HSE06 gives NiCuSn2 (P-3m1) (remark: doubtful: it includes the strain energy of another functional's geometry) a formation energy of -0.2 eV per atom.
PBEsol gives MgCo3Al2 (P4/mmm) (remark: without LO-TO splitting) a highest zone-center phonon frequency of 391 cm⁻¹.
PBEsol predicts that MgYSc2Cu4 (R-3m) has a density of states within about 0.4 eV of the Fermi level of 0.670 states/eV per atom.
r2SCAN predicts that a (10-10) slab of YSc3Ni4 (R-3m) (film 6.4 angstroms in thickness) has a surface energy of 1.6 J/m².
HSE06 predicts that Ca2AgIn (Pmma) has a calculated band gap of 0.0 eV.
PBEsol gives ordered In0.8Ga0.2P (I-4) a lowest optical phonon at the zone centre (negative if imaginary) of 76.02 cm⁻¹.
BEEF-vdW predicts that a (010) slab of Ir3B2 (Fdd2) (film 9.0 angstroms in thickness) has a work function of 5.4 eV.
optB88-vdW predicts that a (11-20) slab of BaSrZn2Sn2 (P-3m1) (film 4.6 angstroms in thickness) has an ionization potential of 3.3 eV.
PBEsol predicts that a neutral zinc vacancy (V_Zn) in ZrZnGa2 (P4/mmm) (32-atom simulation cell) has a density of states within about 0.4 eV of the Fermi level of 0.273 states/eV per atom.
r2SCAN+D3(BJ) predicts that hafnium(IV) sulfide (R-3m) has a hole mass (harmonic mean over directions) of 0.777 m_e.
PBEsol predicts that the (100) surface of Ta5Pd (Cmmm) (4.6 Å film) has a surface energy of 2.5 J/m².
HSE06 predicts that a (100) slab of In2Al3P2As3 (C2) (film 18.2 angstroms in thickness) has a calculated band gap of 1.8 eV.